Calculated properties

[r2SCAN] Al1 Ba1 Pd1 Sr1 in R3m, #160, Ba_{Sr}× defect, 28-site supercell: DOS within ~0.4 eV of EF = 0.872 states/eV per atom
[r2SCAN] Ge1 N3 Ti4 in P6₃/mmc, #194, C_{N} defect (site 1 of 2), dopant: C, 5.56%: DOS within ~0.4 eV of EF = 0.433 states/eV per atom
[AM05] ZrPd2Si2 in I4/mmm, neutral Si vacancy, 25-atom cell: DOS within ~0.4 eV of EF = 0.550 states/eV per atom
[HSE06+D3(BJ)] ZrTiTe4 in P2/m, neutral Ti vacancy, 48-atom cell: DOS within ~0.4 eV of EF = 0.268 states/eV per atom
[PBEsol] C2 Co1 Ni11 Zn4 in Fmmm, #69: DOS within ~0.4 eV of EF = 0.689 states/eV per atom, degree of spin polarisation around EF = -22.05 %, maximum site-projected spin moment = 1.204 Bohr magnetons, enthalpy of mixing ΔH_mix from the P4/mmm end members Ni₆Zn₂C and Co₆Zn₂C = 18.03 meV atom⁻¹
[HSE06] Al1 Au5 Pd6 in Immm, #71, v_{Pd}× defect (next to 1 Al, 7 Au and 5 Pd), 24-site supercell: DOS within ~0.4 eV of EF = 0.236 states/eV per atom
[HSE06] Ge1 S5 Sc5 in C2/m, #12: DOS within ~0.4 eV of EF = 0.183 states/eV per atom
[PBEsol+U+SOC] gadolinium nickelate in R3̄c, #167, N_{O} defect, dopant: N, 8.33%: DOS within ~0.4 eV of EF = 0.429 states/eV per atom, total spin magnetic moment of the cell = 28.36 Bohr magnetons, maximum site-projected spin moment = 6.814 Bohr magnetons, magnitude of the largest atomic orbital magnetic moment = 0.010 Bohr magnetons
[PBEsol] Au3 La2 Zn6 in P31m, #157, La_{Zn}× defect (8-fold site), 33-site supercell: DOS within ~0.4 eV of EF = 0.551 states/eV per atom
[r²SCAN-L] Ag8Ga in I4/mmm, neutral Ag vacancy (next to 10 Ag and 2 Ga), 27-atom cell: DOS within ~0.4 eV of EF = 0.294 states/eV per atom
[HSE06] β-molybdenum digermanide, Mn_{Ge} defect, 1/18 substitution: DOS within ~0.4 eV of EF = 0.213 states/eV per atom, degree of spin polarisation around EF = 40.56 %, total spin magnetic moment of the cell = 3.509 Bohr magnetons, maximum site-projected spin moment = 4.246 Bohr magnetons
[r²SCAN+SOC] D022 Pd₃In, Zr_{In} defect, 1/8 substitution: DOS within ~0.4 eV of EF = 0.426 states/eV per atom